Calculated properties

TlBiCl₆(100) surface [C2/m, #12]; r²SCAN+rVV10; ionization potential (semilocal DFT): 7.80 eV; electron affinity at the semilocal level: 5.94 eV
Si(001) surface with 2 added Cl and 1 added O (configuration 172831); PBEsol; energy relative to the initial configuration: -0.17 eV
BaPt₂B₂C [I4/mmm, #139]; r2SCAN; volume per atom: 14.2 A^3/atom
LiC₂(0001) surface [P6/mmm, #191]; PBE (remark: perhaps lowered by a distortion); surface energy: 0.23 J/m2
Ce₇N₈Te₂(100) surface [C2/m, #12]; r²SCAN+rVV10; surface energy: 1.02 J/m2
TlHfSe₂ [P3m1, #156]; r²SCAN+rVV10; ΔEf: -1.12 eV/atom
Rh₂RuTeS [P4mm, #99]; r2SCAN; volume per atom: 17.0 A^3/atom
HfO2: monoclinic HfO2 with 2 F and 1 N added, and 2 O removed, in charge state −1, structure a1d18b; PBEsol; energy relative to the initial configuration: -1.05 eV
chalcopyrite copper aluminium diselenide(110) surface, atoms: as cut; r²SCAN+rVV10; ionization potential (semilocal DFT): 4.93 eV; electron affinity at the semilocal level: 3.41 eV
Pb₃ZnSi₅O₁₄ [P321, #150]; r2SCAN; net magnetic moment μ: 0.00 μB per atom
LuIrIn [Pnma, #62]; r2SCAN; net magnetic moment μ: 0.00 μB per atom
NaTaTe₂ [P2₁/m, #11]; r²SCAN+rVV10; volume per atom: 24.9 A^3/atom
marcasite ruthenium diphosphide(110) surface; r2SCAN; surface energy: 2.01 J/m2
Y₃Co₄Ge₂Si₂(001) surface [I4/mmm, #139]; r2SCAN; surface energy: 0.74 J/m2
BaSc4Au3In [P4/nmm], (001) surface; r2SCAN; workfunction: 1.73 eV
Na₂MgF₄ [I4/mmm, #139]; r2SCAN; ΔEf: -3.29 eV/atom
Pt₂HfAl [P6₃/mmc, #194]; r2SCAN; volume per atom: 16.9 A^3/atom
Ba₃Pd₂Au₂(001) surface [Immm, #71]; r2SCAN; workfunction: 2.15 eV
ThCu₄Al₈ [I4/mmm, #139]; r2SCAN; volume per atom: 15.4 A^3/atom
Zn5TeSe4 [R3m]; r2SCAN; electronic contribution to the dielectric constant from r2SCAN: 6.76
Mg₂GaTaO₆ [R3, #146]; r²SCAN+rVV10; calculated E_gap: 4.65 eV
GaSe, doped with 10^15.3 cm⁻³ Cd, grown at 600 °C with anion share 1; r²SCAN (remark: an upper limit); log₁₀ of the concentration of compensating charges in cm⁻³: 12
TlBiO₂(NO₃)₂ [P1̄, #2]; r²SCAN+rVV10; calculated E_gap: 2.04 eV
SrTiTeO₆(112̄2) surface [P312, #149], against: Si; HSE06, with the vacuum from r²SCAN+rVV10; IP_HSE06: 8.02 eV; HSE06 electron affinity: 3.70 eV